Simulation summary

Calculations on FeTi₃(PO₄)₆ (space group R3) with r2SCAN+U yield an electrons per atom (filled shells, Fe 3d) of 5.6, a band centre from the valence band top (filled shells, Fe 3d) of -5.43 eV, an electrons per atom (filled shells, Ti 3d) of 1.9, a band centre from the valence band top (filled shells, Ti 3d) of -3.95 eV, an electrons per atom (filled shells, P 3p) of 1.0 and a band centre from the valence band top (filled shells, P 3p) of -5.04 eV.

With r2SCAN+rVV10 shifted to the HSE06 gap, we obtain for C₇H₈N₆O₂S (space group P-1) a refractive index at long wavelengths of 1.83, an electronic permittivity of 3.34, a refractive index at 589 nm of 1.89, a birefringence at long wavelengths of 0.294, a birefringence at 589 nm of 0.336 and a Abbe number of 16.

Calculations on C₁₃H₁₃N₃O₄ (space group Pc) with r2SCAN+rVV10 yield a shear modulus of 5.1 GPa, a Young's modulus of 13.8 GPa, a Poisson ratio of 0.36, a density of 1.54 g/cm³, a hydrostatic bulk modulus of 14.5 GPa and a universal anisotropy index of 7.8.

With DFT-r2SCAN, we obtain for V₂CrRu (space group P4/mmm) a colour CIELAB (L*) of 82, a colour CIELAB (a*) of -1, a colour CIELAB (b*) of -1 and a colour CIELAB (C*) of 1.

With r2SCAN+rVV10, we obtain for C₃H₁₃CaO₁₁P (space group P2₁) an electron mass (along b) of 1.4 m_e, an electron mass (at 22° from the normal to the bc plane) of 2.1 m_e and an electron mass (along [10−1]) of 3.8 m_e.

With DFT-r2SCAN, we obtain for BaMgTaN₃ (space group Cmcm) a formation energy of -1.3 eV/atom.

With DFT-r2SCAN, we obtain for SrRuSi₃ (space group I4mm) a permittivity at 633 nm (ε1) of -9.4 and a permittivity at 633 nm (ε2) of 16.

Calculations on K₂Se (space group Pnma) with DFT-HSE06 yield a calculated band gap of 3.0 eV.

With r2SCAN+rVV10, we obtain for ordered Sn₀.₅Ge₀.₅Sb (space group R-3m) an electrons per atom (filled shells, Ge 4p) of 2.5, a band centre from the Fermi level (filled shells, Ge 4p) of -3.59 eV, an electrons per atom (filled shells, Sb 5s) of 1.7, a band centre from the Fermi level (filled shells, Sb 5s) of -9.12 eV, an electrons per atom (filled shells, Sb 5p) of 3.2 and a band centre from the Fermi level (filled shells, Sb 5p) of -3.07 eV.

With r2SCAN+rVV10, we obtain for LuGeTe₃ (space group P-31m) an electrons per atom (filled shells, Te 5s) of 1.8, a band centre from the valence band top (filled shells, Te 5s) of -10.49 eV, an electrons per atom (filled shells, Te 5p) of 4.4 and a band centre from the valence band top (filled shells, Te 5p) of -1.96 eV.

With DFT-r2SCAN, we obtain for ordered Sr₀.₅Ca₀.₅NiP (space group P-3m1) an absorption of a small sphere in water (400 to 700 nm) of 35 μm²/μm³ and an absorption of a small sphere in water (700 to 1350 nm) of 5.3 μm²/μm³.

With DFT-r2SCAN, we obtain for Ba₂CaGa₃Sn₄ (space group P-4m2) an electrons per atom (filled shells, Sn 5s) of 1.5, a band centre from the Fermi level (filled shells, Sn 5s) of -7.02 eV, an electrons per atom (filled shells, Sn 5p) of 3.0 and a band centre from the Fermi level (filled shells, Sn 5p) of -2.44 eV.

Calculations on Cs2NaGdI6 (space group Fm-3m) with r2SCAN+rVV10 yield a net magnetic moment of 0.7 μB/atom.

With DFT-r2SCAN, we obtain for AlTa6C3S6 (space group C2/m) a resistivity times mean free path along worst axis of 68.5 ×10⁻¹⁶ Ω m².

With DFT-r2SCAN, we obtain for CsNa₄Cu₃F₁₂ (space group Im-3) a field gradient Vzz (Cs) of 0.00 ×10²¹ V/m², a field gradient Vzz (Na) of 0.85 ×10²¹ V/m², a field gradient's asymmetry (Na) of 0.00, a quadrupole coupling size (Na) of 2.15 MHz, a highest NQR line (Na) of 1.07 MHz and a field gradient Vzz (Cu) of -15.3 ×10²¹ V/m².

With r2SCAN shifted to the HSE06 gap + spin-orbit coupling, we obtain for CaHg3F8 (space group Pm-3m) an onset of direct absorption at 10 per μm of 5.20 eV, a direct absorption at 589 nm of 0.00 per μm and an efficiency of an ideal solar cell 0.5 μm thick by direct absorption of 0.1 %.